Relaxed structures from a DFT study of Al on Si's site next to Cl on C's site in SiC (P63mc)

They can include metastable forms and reference structures, such as a clean host or a free molecule. Learned potentials proposed many of the starting structures, and made any amorphous part.

A periodic cell (AlC199ClSi199, charge +2), relaxed in r2SCAN:
400
Lattice="15.3893 0 0 -7.6947 13.3275 0 0 0 20.1545" pbc="T T T"
Si -0.001 0 0.003
Si 3.077 0 0.004
Si 6.156 0 0.003
Si 9.235 0 0.002
Si 12.309 0 0.002
Si -1.541 2.667 0.004
Si 1.539 2.667 0.003
Si 4.616 2.667 0.003
Si 7.696 2.667 0.004
Si 10.772 2.666 0.003
Si -3.079 5.331 0.003
Si -0.001 5.333 0.002
Si 3.077 5.334 0.001
Si 6.156 5.333 0.002
Si 9.233 5.331 0.003
Si -4.617 7.995 0.004
Si -1.538 7.996 0.002
Si 1.539 7.997 0.001
Si 4.616 7.997 0.001
Si 7.693 7.996 0.002
Si -6.157 10.662 0.003
Si -3.077 10.662 0.003
Si 0.002 10.661 0.001
Si 3.077 10.662 0.001
Si 6.153 10.661 0.001
C 0.001 0 1.89
C 3.077 0 1.89
C 6.154 0 1.89
C 9.234 0.001 1.887
C 12.31 0.001 1.887
C -1.54 2.666 1.889
C 1.539 2.665 1.89
C 4.615 2.665 1.89
C 7.695 2.666 1.889
C 10.772 2.666 1.889
C -3.079 5.331 1.889
C -0.001 5.332 1.887
C 3.077 5.333 1.886
C 6.156 5.332 1.887
C 9.233 5.331 1.889
C -4.617 7.996 1.889
C -1.539 7.996 1.887
C 1.539 7.997 1.887
C 4.616 7.997 1.887
C 7.694 7.996 1.887
C -6.156 10.664 1.89
C -3.079 10.664 1.89
C 0.001 10.662 1.886
C 3.077 10.662 1.887
C 6.154 10.662 1.886
Si -0.002 1.778 2.517
Si 3.077 1.775 2.521
Si 6.157 1.778 2.517
Si 9.234 1.777 2.519
Si 12.31 1.777 2.519
Si -1.54 4.444 2.519
Si 1.538 4.446 2.514
Si 4.616 4.446 2.514
Si 7.695 4.443 2.519
Si 10.772 4.443 2.519
Si -3.078 7.108 2.519
Si 0 7.109 2.517
Si 3.077 7.11 2.517
Si 6.154 7.109 2.517
Si 9.233 7.108 2.519
Si -4.617 9.772 2.517
Si -1.537 9.773 2.514
Si 1.539 9.773 2.517
Si 4.615 9.773 2.517
Si 7.692 9.773 2.514
Si -6.154 12.441 2.521
Si -3.08 12.441 2.521
Si 0.002 12.438 2.514
Si 3.077 12.439 2.517
Si 6.153 12.438 2.514
C -0.002 1.778 4.411
C 3.077 1.775 4.422
C 6.157 1.778 4.411
C 9.233 1.777 4.414
C 12.31 1.777 4.414
C -1.54 4.443 4.414
C 1.539 4.448 4.407
C 4.616 4.448 4.407
C 7.694 4.443 4.414
C 10.772 4.443 4.415
C -3.078 7.108 4.414
C 0 7.109 4.412
C 3.077 7.11 4.412
C 6.154 7.109 4.412
C 9.233 7.108 4.414
C -4.617 9.772 4.411
C -1.535 9.772 4.407
C 1.54 9.773 4.412
C 4.615 9.773 4.412
C 7.69 9.772 4.407
C -6.154 12.441 4.422
C -3.081 12.441 4.422
C 0.003 12.437 4.407
C 3.077 12.438 4.412
C 6.151 12.437 4.407
Si 6.164 -0.001 5.022
Si 9.235 0 5.031
Si 12.309 0 5.031
Si 15.38 -0.001 5.022
Si -1.541 2.667 5.034
Si 1.535 2.674 5.022
Si 4.619 2.674 5.022
Si 7.696 2.667 5.034
Si 10.772 2.666 5.035
Si -3.079 5.331 5.035
Si -0.001 5.334 5.031
Si 3.077 5.335 5.03
Si 6.155 5.334 5.031
Si 9.233 5.331 5.035
Si -4.617 7.995 5.033
Si -1.538 7.996 5.031
Si 1.539 7.997 5.033
Si 4.616 7.997 5.033
Si 7.692 7.996 5.031
Si -3.073 10.656 5.022
Si 0.002 10.661 5.03
Si 3.077 10.662 5.033
Si 6.152 10.661 5.03
Si 9.227 10.656 5.022
Si 3.077 0 5.053
C -1.541 2.667 6.926
C 1.533 2.684 6.907
C 4.622 2.684 6.907
C 7.696 2.667 6.926
C 10.772 2.666 6.926
C -3.079 5.331 6.926
C -0.001 5.336 6.923
C 3.077 5.335 6.922
C 6.156 5.336 6.923
C 9.233 5.331 6.926
C -4.617 7.995 6.926
C -1.536 7.994 6.923
C 1.539 7.998 6.924
C 4.615 7.997 6.924
C 7.69 7.994 6.923
C -3.065 10.649 6.907
C 9.22 10.649 6.907
C 0.003 10.661 6.922
C 3.077 10.661 6.924
C 6.152 10.661 6.922
C -1.521 13.323 6.907
C 1.543 13.326 6.923
C 4.612 13.326 6.923
C 7.676 13.323 6.907
C 3.077 0 6.991
Si 1.478 0.924 7.524
Si 4.677 0.924 7.524
Si 13.837 0.89 7.55
Si 3.077 3.561 7.541
Si -3.072 8.874 7.55
Si 9.227 8.874 7.55
Si -4.617 11.481 7.524
Si -1.534 11.548 7.541
Si 7.689 11.548 7.541
Si 7.707 0.89 7.55
Si 10.772 0.889 7.551
Si -0.008 3.565 7.55
Si 6.162 3.566 7.55
Si 9.235 3.555 7.554
Si 12.309 3.555 7.554
Si -1.54 6.22 7.551
Si 1.538 6.223 7.551
Si 4.617 6.223 7.551
Si 7.694 6.22 7.551
Si 10.772 6.218 7.554
Si 0.002 8.884 7.551
Si 3.077 8.885 7.552
Si 6.153 8.884 7.551
Si 1.541 11.55 7.551
Si 4.614 11.55 7.551
C 10.772 0.89 9.449
C 1.426 0.954 9.404
C 4.728 0.953 9.404
C 3.077 3.557 9.445
C -1.541 6.219 9.449
C 7.695 6.219 9.449
C -4.617 11.422 9.404
C -1.537 11.55 9.445
C 7.692 11.55 9.445
Al 3.077 0 9.498
C 7.717 0.888 9.452
C 13.827 0.888 9.452
C -0.011 3.575 9.452
C 6.165 3.575 9.452
C 9.235 3.555 9.453
C 12.309 3.555 9.453
C 1.538 6.222 9.451
C 4.617 6.222 9.451
C 10.772 6.218 9.453
C -3.066 8.866 9.452
C 0.001 8.884 9.451
C 3.077 8.885 9.452
C 6.153 8.884 9.451
C 9.221 8.866 9.452
C 1.541 11.55 9.451
C 4.614 11.55 9.451
Si 6.177 0.004 10.041
Si 15.367 0.004 10.041
Si 1.524 2.683 10.041
Si 4.63 2.683 10.041
Si -3.071 10.641 10.041
Si 9.225 10.641 10.041
Si 9.245 0 10.067
Si 12.299 0 10.067
Si 7.698 2.668 10.069
Si 10.772 2.667 10.072
Si 13.846 2.668 10.069
Si -3.079 5.331 10.072
Si -0.006 5.342 10.067
Si 3.077 5.338 10.065
Si 6.161 5.342 10.067
Si 9.234 5.331 10.072
Si -1.533 7.987 10.067
Si 1.54 7.998 10.071
Si 4.614 7.998 10.071
Si 7.688 7.987 10.067
Si 10.772 7.992 10.069
Si 0.005 10.659 10.065
Si 3.077 10.66 10.071
Si 6.15 10.659 10.065
Cl 3.077 0 11.896
C 6.184 0.004 11.959
C 9.246 0.005 11.962
C 12.298 0.005 11.962
C 15.36 0.004 11.959
C -1.538 2.665 11.966
C 1.521 2.689 11.959
C 4.634 2.689 11.959
C 7.692 2.665 11.966
C 10.772 2.668 11.964
C -0.011 5.341 11.962
C 3.077 5.337 11.965
C 6.166 5.34 11.962
C 9.235 5.33 11.964
C 12.309 5.33 11.964
C -4.617 7.999 11.966
C -1.537 7.983 11.962
C 1.538 7.997 11.965
C 4.617 7.997 11.965
C 7.691 7.983 11.962
C -3.067 10.636 11.959
C 9.222 10.636 11.959
C 0.004 10.66 11.965
C 3.077 10.663 11.965
C 6.15 10.66 11.965
Si -0.016 1.787 12.616
Si 6.171 1.787 12.616
Si 9.238 1.781 12.598
Si 12.306 1.781 12.598
Si -1.545 4.446 12.598
Si 7.7 4.446 12.598
Si 10.772 4.443 12.597
Si 1.518 4.491 12.6
Si 4.636 4.491 12.6
Si -3.079 7.102 12.598
Si 0.002 7.11 12.6
Si 3.077 7.117 12.597
Si 6.153 7.11 12.6
Si 9.234 7.102 12.598
Si -1.508 9.732 12.6
Si 7.663 9.732 12.6
Si -4.617 9.756 12.616
Si 1.546 9.769 12.597
Si 4.608 9.769 12.597
Si 0.051 12.433 12.6
Si 3.077 12.436 12.6
Si 6.103 12.433 12.6
Si 3.077 2.126 12.708
Si -6.458 12.265 12.708
Si -2.776 12.265 12.708
C -0.002 1.778 14.503
C 3.077 1.798 14.507
C 6.157 1.778 14.503
C 9.234 1.777 14.493
C 12.31 1.777 14.493
C -1.54 4.444 14.493
C 1.536 4.448 14.494
C 4.619 4.448 14.494
C 7.695 4.444 14.493
C 10.772 4.443 14.492
C -3.078 7.108 14.493
C 0 7.109 14.493
C 3.077 7.11 14.492
C 6.154 7.109 14.493
C 9.233 7.108 14.493
C -4.617 9.772 14.503
C -1.536 9.769 14.494
C 1.54 9.773 14.492
C 4.615 9.773 14.492
C 7.691 9.769 14.494
C -6.174 12.429 14.506
C -3.06 12.429 14.507
C 0.006 12.439 14.494
C 3.077 12.439 14.493
C 6.149 12.439 14.494
Si 3.077 0 15.111
Si 6.185 0.012 15.146
Si 9.241 0.004 15.124
Si 12.303 0.004 15.124
Si 15.359 0.012 15.146
Si 1.513 2.686 15.146
Si 4.641 2.685 15.146
Si 7.705 2.672 15.125
Si 10.772 2.669 15.12
Si 13.839 2.672 15.125
Si -0.008 5.337 15.124
Si 3.077 5.34 15.125
Si 6.162 5.337 15.124
Si 9.235 5.33 15.12
Si 12.309 5.33 15.12
Si -1.538 7.988 15.124
Si 1.539 7.997 15.121
Si 4.616 7.997 15.121
Si 7.693 7.988 15.124
Si 10.772 7.984 15.125
Si -3.074 10.631 15.146
Si 9.229 10.631 15.146
Si 0.007 10.658 15.125
Si 3.077 10.662 15.121
Si 6.147 10.658 15.125
C 3.077 0 16.986
C 6.158 0 17.015
C 9.234 0.001 17.007
C 12.31 0.001 17.007
C 15.386 0 17.015
C -1.541 2.667 17.008
C 1.537 2.669 17.015
C 4.617 2.668 17.015
C 7.695 2.667 17.008
C 10.772 2.666 17.006
C -3.079 5.331 17.006
C -0.001 5.332 17.007
C 3.077 5.332 17.007
C 6.156 5.332 17.007
C 9.233 5.331 17.006
C -4.617 7.996 17.008
C -1.539 7.996 17.007
C 1.539 7.997 17.005
C 4.616 7.997 17.005
C 7.694 7.996 17.007
C -3.077 10.66 17.015
C 0 10.662 17.007
C 3.077 10.662 17.005
C 6.154 10.662 17.007
C 9.231 10.66 17.015
Si 1.536 0.89 17.642
Si 4.619 0.89 17.642
Si 7.701 0.892 17.646
Si 10.772 0.891 17.641
Si 13.843 0.892 17.646
Si -0.007 3.559 17.646
Si 3.077 3.561 17.646
Si 6.161 3.559 17.646
Si 9.236 3.556 17.641
Si 12.308 3.556 17.641
Si -1.541 6.219 17.641
Si 1.537 6.222 17.64
Si 4.617 6.222 17.64
Si 7.696 6.219 17.641
Si 10.772 6.217 17.641
Si -3.078 8.878 17.646
Si 0.001 8.883 17.64
Si 3.077 8.885 17.639
Si 6.154 8.883 17.64
Si 9.232 8.878 17.646
Si -4.617 11.548 17.642
Si -1.534 11.548 17.646
Si 7.688 11.548 17.646
Si 1.541 11.551 17.64
Si 4.614 11.551 17.64
C 1.54 0.888 19.53
C 4.614 0.888 19.53
C 7.694 0.889 19.534
C 10.772 0.89 19.532
C 13.85 0.889 19.534
C -0.001 3.554 19.534
C 3.077 3.555 19.533
C 6.156 3.554 19.534
C 9.233 3.555 19.532
C 12.31 3.555 19.532
C -1.54 6.22 19.532
C 1.538 6.22 19.531
C 4.617 6.22 19.531
C 7.695 6.22 19.532
C 10.772 6.219 19.532
C -3.079 8.885 19.534
C -0.001 8.885 19.531
C 3.077 8.885 19.53
C 6.155 8.885 19.531
C 9.233 8.885 19.534
C -4.617 11.553 19.53
C -1.539 11.551 19.533
C 1.539 11.551 19.531
C 4.616 11.551 19.531
C 7.693 11.551 19.533

A periodic cell (AlC199ClSi199, charge +1, net moment 1 μB), relaxed in r2SCAN:
400
Lattice="15.3893 0 0 -7.6947 13.3275 0 0 0 20.1545" pbc="T T T"
Si -0.001 0 -0.001
Si -3.079 5.332 -0.002
Si 3.078 5.332 -0.002
Si 6.156 5.332 -0.001
Si 9.233 5.332 -0.001
Si -4.618 7.997 0
Si 4.617 7.997 0
Si 7.694 7.997 0
Si -6.157 10.662 0
Si -3.079 10.662 -0.002
Si 3.078 10.662 -0.002
Si 6.155 10.662 0
C -0.001 -0.001 1.888
C 6.155 0 1.885
C 9.233 0 1.885
C 1.54 2.665 1.886
C 4.62 2.667 1.882
C 7.694 2.667 1.886
C 10.768 2.667 1.882
C 13.848 2.665 1.886
C -3.079 5.332 1.887
C -0.001 5.333 1.886
C 3.078 5.332 1.887
C 6.156 5.332 1.888
C 9.233 5.332 1.888
C -4.618 7.997 1.889
C -1.542 7.999 1.882
C 1.541 7.999 1.882
C 4.617 7.997 1.889
C 7.694 7.997 1.889
C -6.157 10.662 1.889
C -3.079 10.662 1.886
C -0.001 10.663 1.885
C 3.078 10.662 1.886
C 6.155 10.662 1.889
C -4.617 13.324 1.882
C 4.616 13.324 1.882
Si -0.001 1.776 2.513
Si 3.085 1.773 2.503
Si 6.157 1.777 2.513
Si 9.231 1.777 2.513
Si 12.303 1.773 2.503
Si -1.54 4.443 2.514
Si 1.539 4.443 2.514
Si 4.617 4.443 2.515
Si 7.694 4.443 2.517
Si 10.771 4.443 2.515
Si -3.079 7.109 2.516
Si -0.001 7.118 2.504
Si 3.077 7.109 2.516
Si 6.155 7.108 2.518
Si 9.233 7.108 2.518
Si -4.617 9.774 2.517
Si -1.54 9.775 2.514
Si 1.539 9.775 2.514
Si 4.616 9.773 2.518
Si 7.694 9.773 2.518
Si -6.156 12.439 2.516
Si -3.077 12.438 2.514
Si -0.001 12.44 2.514
Si 3.076 12.438 2.514
Si 6.155 12.439 2.516
C -0.001 1.777 4.412
C 3.097 1.766 4.39
C 6.159 1.775 4.409
C 9.229 1.775 4.409
C 12.291 1.766 4.39
C -1.539 4.443 4.412
C 1.538 4.443 4.412
C 4.618 4.441 4.412
C 7.694 4.443 4.414
C 10.77 4.441 4.412
C -3.078 7.109 4.414
C -0.001 7.132 4.39
C 3.077 7.109 4.414
C 6.155 7.108 4.415
C 9.233 7.108 4.415
C -4.617 9.774 4.414
C -1.54 9.778 4.409
C 1.539 9.778 4.409
C 4.616 9.774 4.414
C 7.694 9.774 4.415
C -6.155 12.439 4.415
C -3.075 12.436 4.409
C -0.001 12.44 4.409
C 3.074 12.436 4.409
C 6.154 12.439 4.415
Si -0.001 -0.001 5.033
Si 6.157 -0.001 5.031
Si 9.231 -0.001 5.031
Si 1.57 2.648 5.006
Si 13.818 2.648 5.006
Si 4.625 2.663 5.028
Si 7.694 2.665 5.032
Si 10.763 2.663 5.028
Si 3.079 5.331 5.032
Si 6.156 5.332 5.035
Si 9.232 5.332 5.035
Si 12.309 5.331 5.032
Si -0.001 5.369 5.009
Si -4.617 7.997 5.036
Si -1.541 8.006 5.031
Si 1.54 8.006 5.031
Si 4.616 7.997 5.036
Si 7.694 7.996 5.036
Si -6.156 10.661 5.035
Si -3.077 10.662 5.033
Si -0.001 10.665 5.03
Si 3.076 10.662 5.033
Si 6.155 10.661 5.035
Si -4.61 13.321 5.029
Si 4.609 13.321 5.029
C -0.001 0.001 6.934
C 1.631 2.611 6.883
C 13.757 2.611 6.883
C 4.637 2.663 6.923
C 7.694 2.664 6.924
C 10.751 2.663 6.923
C 3.078 5.329 6.928
C 6.156 5.332 6.927
C 9.232 5.332 6.927
C 12.31 5.329 6.928
C -0.001 5.439 6.883
C -4.617 7.997 6.928
C -1.548 8.016 6.922
C 1.546 8.016 6.922
C 4.616 7.997 6.928
C 7.694 7.996 6.927
C -6.156 10.66 6.928
C -3.077 10.663 6.924
C -0.001 10.669 6.919
C 3.076 10.663 6.924
C 6.155 10.66 6.928
C -4.604 13.31 6.924
C -1.536 13.326 6.923
C 1.535 13.326 6.923
C 4.603 13.31 6.924
Al -0.001 3.555 7.193
Si 1.56 0.879 7.528
Si 4.625 0.884 7.548
Si 10.764 0.884 7.548
Si 13.828 0.879 7.528
Si 3.095 3.541 7.527
Si 12.293 3.541 7.527
Si 6.164 3.554 7.549
Si 9.224 3.554 7.549
Si -1.539 6.24 7.533
Si 1.538 6.24 7.533
Si -0.001 8.897 7.548
Si 7.694 0.888 7.553
Si 4.617 6.22 7.555
Si 7.694 6.221 7.555
Si 10.771 6.22 7.555
Si -3.081 8.893 7.556
Si 3.079 8.893 7.556
Si 6.156 8.883 7.556
Si 9.232 8.883 7.556
Si -4.612 11.541 7.55
Si 4.611 11.541 7.55
Si 7.694 11.547 7.554
Si -1.538 11.551 7.553
Si 1.537 11.551 7.553
C 1.553 0.857 9.449
C 13.835 0.857 9.449
C 3.105 3.552 9.449
C 12.283 3.552 9.449
C -1.583 6.246 9.434
C 1.582 6.246 9.434
C -0.001 8.907 9.444
C 4.623 0.885 9.452
C 7.694 0.89 9.452
C 10.765 0.885 9.452
Cl -0.001 3.561 9.488
C 6.166 3.558 9.45
C 9.222 3.558 9.45
C 4.619 6.219 9.453
C 7.694 6.221 9.453
C 10.769 6.218 9.453
C -3.086 8.898 9.454
C 3.085 8.898 9.454
C 6.157 8.883 9.453
C 9.232 8.883 9.453
C -4.615 11.538 9.45
C 4.614 11.538 9.45
C 7.694 11.548 9.453
C -1.54 11.553 9.452
C 1.539 11.553 9.452
Si 4.662 2.657 10.081
Si 7.694 2.663 10.079
Si 10.726 2.657 10.081
Si 3.089 5.342 10.084
Si 6.159 5.336 10.078
Si 9.229 5.336 10.078
Si 12.3 5.342 10.084
Si -4.617 8 10.078
Si -1.541 8.033 10.09
Si 1.54 8.033 10.09
Si 4.616 8 10.078
Si 7.694 7.996 10.077
Si -3.076 10.662 10.079
Si -0.001 10.672 10.077
Si 3.074 10.662 10.079
Si 6.154 10.654 10.078
Si 9.234 10.654 10.078
Si -4.585 13.288 10.081
Si -1.532 13.323 10.079
Si 1.531 13.323 10.079
Si 4.584 13.288 10.081
Si 7.694 13.307 10.087
Si 1.835 2.489 10.196
Si 13.553 2.489 10.196
Si -0.001 5.91 10.286
C 6.157 0 11.968
C 9.231 0 11.968
C 1.554 2.653 11.991
C 4.624 2.664 11.971
C 7.694 2.666 11.967
C 10.764 2.664 11.971
C 13.834 2.653 11.991
C -3.079 5.333 11.967
C -0.001 5.327 12.023
C 3.078 5.333 11.967
C 6.156 5.331 11.966
C 9.232 5.331 11.966
C -1.555 8.013 11.982
C 1.554 8.013 11.982
C 4.619 7.997 11.966
C 7.694 7.996 11.966
C 10.769 7.997 11.966
C -6.156 10.66 11.966
C -3.079 10.666 11.968
C -0.001 10.664 11.969
C 3.078 10.666 11.968
C 6.155 10.66 11.966
C -4.611 13.322 11.97
C 4.61 13.322 11.97
C 7.694 13.322 11.968
Si -0.001 1.756 12.61
Si 3.112 1.756 12.633
Si 6.164 1.774 12.605
Si 9.224 1.774 12.605
Si 12.276 1.756 12.633
Si 4.623 4.445 12.603
Si 7.694 4.443 12.6
Si 10.765 4.445 12.603
Si -1.552 4.451 12.612
Si 1.551 4.451 12.612
Si -3.084 7.119 12.606
Si -0.001 7.147 12.609
Si 3.083 7.119 12.606
Si 6.157 7.109 12.599
Si 9.232 7.109 12.599
Si -4.615 9.772 12.6
Si -1.544 9.783 12.608
Si 1.543 9.783 12.608
Si 4.614 9.772 12.6
Si 7.694 9.771 12.599
Si -6.152 12.429 12.604
Si -3.07 12.434 12.605
Si -0.001 12.438 12.602
Si 3.069 12.434 12.605
Si 6.151 12.429 12.604
C -0.001 1.778 14.492
C 3.082 1.774 14.508
C 6.157 1.777 14.496
C 9.232 1.777 14.496
C 12.306 1.774 14.508
C -1.542 4.442 14.496
C 1.541 4.442 14.496
C 4.617 4.442 14.494
C 7.694 4.443 14.493
C 10.771 4.442 14.494
C -3.079 7.108 14.497
C -0.001 7.12 14.504
C 3.078 7.108 14.497
C 6.155 7.108 14.493
C 9.233 7.108 14.493
C -4.617 9.774 14.494
C -1.539 9.779 14.499
C 1.538 9.779 14.499
C 4.616 9.774 14.494
C 7.694 9.774 14.493
C -6.156 12.439 14.494
C -3.077 12.439 14.497
C -0.001 12.441 14.495
C 3.076 12.439 14.497
C 6.154 12.439 14.494
Si 6.157 0 15.121
Si 9.231 0 15.121
Si -1.541 2.667 15.124
Si 1.54 2.667 15.124
Si 4.623 2.668 15.126
Si 7.694 2.667 15.121
Si 10.765 2.668 15.126
Si -0.001 5.339 15.118
Si 3.081 5.333 15.123
Si 6.157 5.333 15.119
Si 9.231 5.333 15.119
Si 12.307 5.333 15.123
Si -1.541 8.002 15.124
Si 1.54 8.002 15.124
Si 4.618 7.997 15.119
Si 7.694 7.996 15.118
Si 10.771 7.997 15.119
Si -3.079 10.662 15.121
Si -0.001 10.665 15.123
Si 3.077 10.662 15.121
Si 6.155 10.659 15.119
Si 9.233 10.659 15.119
Si -4.615 13.321 15.126
Si 4.614 13.321 15.126
Si 7.694 13.324 15.121
C -0.001 0 17.005
C 3.077 -0.001 17.009
C 6.155 0 17.007
C 9.233 0 17.007
C 12.311 -0.001 17.009
C -1.539 2.665 17.006
C 1.538 2.665 17.006
C 4.617 2.666 17.008
C 7.694 2.666 17.006
C 10.771 2.666 17.008
C -3.079 5.331 17.007
C -0.001 5.332 17.004
C 3.078 5.331 17.007
C 6.155 5.332 17.005
C 9.233 5.332 17.005
C -4.618 7.997 17.006
C -1.541 7.998 17.009
C 1.54 7.998 17.009
C 4.617 7.997 17.006
C 7.694 7.997 17.005
C -6.157 10.662 17.005
C -3.079 10.663 17.007
C -0.001 10.663 17.008
C 3.078 10.663 17.007
C 6.156 10.662 17.005
Si 1.538 0.888 17.638
Si 4.617 0.888 17.638
Si 7.694 0.889 17.637
Si 10.771 0.888 17.638
Si 13.85 0.888 17.638
Si -0.001 3.556 17.637
Si 3.078 3.555 17.638
Si 6.157 3.556 17.638
Si 9.232 3.556 17.638
Si 12.31 3.555 17.638
Si -1.54 6.221 17.637
Si 1.539 6.221 17.637
Si 4.617 6.221 17.638
Si 7.694 6.221 17.637
Si 10.771 6.221 17.638
Si -3.08 8.886 17.638
Si -0.001 8.886 17.638
Si 3.079 8.886 17.638
Si 6.156 8.885 17.637
Si 9.232 8.885 17.637
Si -4.618 11.549 17.638
Si 4.617 11.549 17.638
Si 7.694 11.549 17.637
Si -1.54 11.551 17.638
Si 1.539 11.551 17.638
C 1.538 0.888 19.53
C 4.616 0.889 19.53
C 7.694 0.889 19.53
C 10.772 0.889 19.53
C 13.85 0.888 19.53
C -0.001 3.555 19.53
C 3.077 3.554 19.53
C 6.156 3.556 19.529
C 9.232 3.556 19.529
C 12.311 3.554 19.53
C -1.54 6.22 19.53
C 1.539 6.22 19.53
C 4.617 6.22 19.531
C 7.694 6.22 19.531
C 10.772 6.22 19.531
C -3.08 8.886 19.53
C -0.001 8.886 19.53
C 3.079 8.886 19.53
C 6.156 8.885 19.531
C 9.232 8.885 19.531
C -4.618 11.549 19.53
C 4.617 11.549 19.53
C -1.54 11.551 19.531
C 1.539 11.551 19.531
C 7.694 11.551 19.531
Si 6.155 0 20.152
Si 9.233 0 20.152
Si -1.54 2.666 20.152
Si 1.539 2.666 20.152
Si 4.618 2.667 20.15
Si 7.694 2.667 20.152
Si 10.77 2.667 20.15
Si -0.001 5.332 20.152
Si -1.541 7.998 20.15
Si 1.54 7.998 20.15
Si -0.001 10.663 20.152
Si -4.617 13.326 20.15
Si 4.616 13.326 20.15
